DFT results

formula & symmetry & case & theory & volume [Å3/atom] \\
\hline
Ga$_{3}$AlO$_{3}$ & C2/m & - & r2SCAN & 12.4 \\
InZrSbO$_{6}$ & P$\bar{1}$ & - & r2SCAN+rVV10 & 11.8 \\
ZnSnSb$_{2}$ & F$\bar{4}$3m & - & r2SCAN+rVV10 & 31.0 \\
NaSrNbVO$_{6}$ & I4$_{1}$22 & - & r2SCAN & 11.8 \\
Cu$_{5}$AlO$_{3}$S & P4mm & - & r2SCAN+rVV10 & 11.5 \\
MgCdTe2 & P-421m & - & r2SCAN+rVV10 & 27.9 \\
Ru2Pd3Sb5 & C2/m & - & r2SCAN+rVV10 & 19.5 \\
ZnGeF$_{4}$ & P2$_{1}$/c & - & r2SCAN & 15.5 \\
ZnIn$_{2}$GeN$_{4}$ & Pna2$_{1}$ & - & r2SCAN & 13.3 \\
Mg$_{3}$Co$_{9}$Si$_{16}$O$_{39}$(CN)F$_{9}$ & P1 & - & r2SCAN+U+rVV10 & 11.8 \\
Cu2O(SeO3) & P-1 & - & r2SCAN+rVV10 & 12.8 \\
RhMo$_{2}$Te$_{4}$ & P6$_{3}$/mmc & - & r2SCAN+rVV10 & 24.4 \\
YAlSiTe & P3m1 & - & r2SCAN+rVV10 & 25.9 \\
KAlBi & C2/c & - & r2SCAN & 35.1 \\
Y$_{2}$Cu$_{3}$As$_{4}$ & P4mm & - & r2SCAN+rVV10 & 17.8 \\
Cu$_{2}$CoSbO$_{5}$ & C2/m & - & r2SCAN+U+rVV10 & 12.1 \\
Cr2CuAs2 & P21/m & - & r2SCAN+rVV10 & 15.5 \\
BaNi$_{2}$SiO$_{6}$ & P$\bar{1}$ & - & r2SCAN+U & 13.0 \\
SrZn$_{3}$O$_{4}$ & P2$_{1}$ & - & r2SCAN & 13.5 \\
NaWSi$_{2}$ & P2$_{1}$/c & - & r2SCAN & 18.2 \\
K$_{2}$NaMnH$_{6}$ & P$\bar{3}$m1 & - & r2SCAN & 16.2 \\
Al$_{3}$C$_{2}$ & R$\bar{3}$m & without spin polarization & r2SCAN & 12.1 \\
Zr$_{2}$NbN$_{3}$ & R3m & - & r2SCAN & 11.6 \\
LaPdBi & P63mc & - & r2SCAN & 26.5 \\